Calculated properties

crystal; case; method; remark; energy change from the stoichiometric interface (relative to O2 and F2 at 0 K, uncorrected) [eV per O replaced]
short-circuited Ir(111)/Hf0.5Zr0.5O2(111)/Ir(111) capacitor with the film in the ferroelectric Pca2_1 phase; 6 cation planes thick, ordered alloy, fcc Ir strained to fit the film, abrupt single-domain model, polarization counted from cubic fluorite, with 1/2 O removed and 1/2 F added for each outermost cation at its top interface, polarized toward the top interface; RPBE on r²SCAN+rVV10 geometries; "not checked against measurements; includes any change in the interface's reconstruction"; -0.45
a shorted capacitor of polar (Pca21) Hf0.5Zr0.5O2 (001) between Ti-ended TiN(111) electrodes; 8 cation planes thick, ordered alloy, rock-salt TiN strained to fit the film, abrupt single-domain model, polarization counted from cubic fluorite, with 1/2 O removed and 1/2 F added for each outermost cation at its top interface, polarized away from the top interface; RPBE on r²SCAN+rVV10 geometries; "not checked against measurements; the film became distorted at an interface; the reference film became distorted at an interface; includes any change in the interface's reconstruction"; 0.83